Task: estimate the rev-vdW-DF2//r²SCAN+rVV10 result for W(NtBu)2(NMe2)2 adsorbed on α-cristobalite SiO2(101) with 2.4 OSiMe3 and 2.4 OH per nm² (not dissociated, surface concentration 0.61E14 cm-2) (remark: not checked against measurements; one of several forms of this termination).
Answer: E_slab+ads − E_slab − E_ads,free -0.72 eV

Q: What does r2SCAN give for Ir on Ga's site in InGaZnO4 (P2/m) (with its cations ordered, net spin 1 μB at charge +3 and 0 μB at charge +2) (remark: one charge would lose its carrier to a band; from an extrapolated curve; such barriers missed their lab check, and real ones can be far lower)?
A: The Marcus barrier for electron capture in charge state +3 is 1.16 eV and the Marcus-theory energy barrier to hole capture, initial charge +2 is 0.46 eV.

Q: What does B2GP-PLYP-D3(BJ)//ωB97X-D3(BJ) give for gaseous NMe2 (name: dimethylaminyl radical)?
A: The electron affinity E(optimized neutral) − E(optimized anion) is 0.46 eV.

Task: estimate the RPBE + harmonic transition-state theory on rescaled rev-vdW-DF2 geometries and vibrations result for H diffusion toward the bulk at the Al-terminated Al3Ta(110) surface (the most weakly bound atom of an adsorbed layer of 10.0 H atoms/nm² (7 per cell), with the others left on the surface, from its most stable site up to 2.15 Å deep to that 2.15 to 5 Å deep, no tunneling) (remark: not checked against measurements; a lower route may have been missed).
Answer: log₁₀[k(200 °C)/s⁻¹] 2.6, log₁₀[k(300 °C)/s⁻¹] 4.5 and log₁₀[k(400 °C)/s⁻¹] 5.8

Task: estimate the r2SCAN result for a Zn atom (bonded to 4 O; 3.83 Å from the defect) at an O vacancy (charge +2; the missing O was bonded to 3 In and 1 Zn; nearest metals In at 2.3 Å, In at 2.3 Å, Zn at 2.6 Å, In at 2.6 Å and In at 3.7 Å) in amorphous multicomponent oxide with In, Ga and Zn cations in a mole ratio of 5:1:3 (remark: not checked against measurements; a learned potential made the glass; without the cell's charged background, about 0.2 eV higher per unit of positive charge; with the core hole its sign may differ).
Answer: initial-state Zn 1s binding energy relative to the average for zinc in the defect-free film 0.37 eV and initial-state Zn 1s core-level shift (CLS) from the same atom's binding energy in the pristine structure 0.27 eV

Task: estimate the rev-vdW-DF2 result for CH3CN adsorbed on Al/Co-terminated CoAl(110).
Answer: ΔZPE of adsorption 0.04 eV, Bader charge on the adsorbate (net) -1.30 e, Δφ on adsorption at 0.91 nm² per adsorbate -0.50 eV and upper end of the adsorbate's harmonic vibrational spectrum 3018 cm-1

Task: estimate the LDA result for wurtzite AlN co-doped with Mg (12.5% of cation sites) and W (4.17% of cation sites) (fully relaxed, single Al40Mg6W2N48 SQS) (remark: the same calculation in r2SCAN+rVV10 missed its lab check).
Answer: thickness-mode electromechanical coupling coefficient kt² 13.2 %

Q: What does transition-state theory on r²SCAN+rVV10 give for one HF molecule in SiO2 glass with six Si atoms per OH group (represented by Si36O75H6) (single-cell bottleneck in a ring containing 13 silicon and 13 oxygen atoms, center-to-nearest-atom distance 2.08 Å in the pristine glass, closest approach 1.59 Å between H and O) (remark: not checked against measurements; the glass is a bond-switching model; uncertain by an order of magnitude or more; a real film may be far more permeable)?
A: The log10 permeability coefficient (mol m⁻¹ s⁻¹ Pa⁻¹) for that cell at 200 °C, dilute gas is -15.3 and the log10 permeability coefficient (mol m⁻¹ s⁻¹ Pa⁻¹) for that cell at 400 °C, dilute gas is -15.3.